formula; symmetry; theory; Fermi-level density of states [per eV per atom]
lanthanum ruthenium zinc carbide LaRu2Zn2C; P4/mmm; r2SCAN; 0.46